Computed values

Q: What does RPBE give for a (10-10) slab of Al (aluminium) (about 7 Å thick, with ruthenium in place of the outermost aluminum)?
A: The calculated band gap is 0.00 eV.

Q: What does PBE give for Li2TaNbO6 (space group R3)?
A: The highest zone-centre vibration of the computed cell is 870.0 cm⁻¹ and the energy of mixing from LiNbO3 and LiTaO3 in the R3c structure is 2.110 meV/atom.

Task: estimate the PBEsol result for Ti2CSi (space group Pmc2_1).
Answer: density of states within about 0.2 eV of the Fermi level 0.262 states/eV per atom, shear modulus (Hill average) 136.6 GPa, Young's modulus (Hill average) 334.8 GPa, Poisson's ratio (Hill average) 0.225, longitudinal speed of sound in a polycrystal 8.905 km/s and transverse speed of sound in a polycrystal 5.302 km/s

Q: What does PBEsol give for β-titanous chloride?
A: The largest spin moment on one atom is 0.000 μB.

Task: estimate the vdW-DF-C09 result for a neutral hydrogen interstitial defect in rhombohedral elemental antimony (space group R-3m) (32-site supercell).
Answer: density of states within about 0.4 eV of the Fermi level 0.266 states/eV per atom

Q: What does r²SCAN+rVV10 give for TaWMo2S8 (space group Cm)?
A: The calculated band gap is 0.00 eV.

Task: estimate the PBEsol result for RuAl (space group P213).
Answer: density of states within about 0.2 eV of the Fermi level 0.735 states/eV per atom

Task: estimate the PBEsol result for Ti4TaSiGe6 (space group P2).
Answer: volume 15.6 Å³/atom

Task: estimate the r2SCAN result for CuAl2-type chromium diantimonide(101) surface (space group I4/mcm) (t_film = 4.2 Å) (remark: doubtful: it includes the strain energy of another functional's geometry).
Answer: surface energy 0.07 J/m2

Task: estimate the PET-OMAD-S (machine-learned potential) result for VNbC2 (space group P-6).
Answer: shear modulus (Hill average) 104.7 GPa, Young's modulus (Hill average) 276.0 GPa, elastic constant C11 371.2 GPa, elastic constant C12 209.3 GPa, elastic constant C13 141.8 GPa and elastic constant C33 556.5 GPa

Task: estimate the PBEsol result for NaLiAl2O4(010) surface (space group C2/m) (t_film = 4.3 Å).
Answer: mean distance to the nearest neighbour 1.901 Å, distance between the film's outermost nuclei 3.555 Å and shortest distance between two atoms 1.743 Å

Task: estimate the PBE result for HgZnSSe (space group P3m1).
Answer: lattice constant a 4.115 Å and lattice constant c 27.41 Å